Calculated properties

Ti6AlInN2 (space group Fm-3m) was studied in LDA (VWN) (remark: doubtful: it includes the strain energy of another functional's geometry), where its Ti3InN–Ti3AlN mixing energy (Pm-3m endmembers as reference) equals 5.769 meV per atom.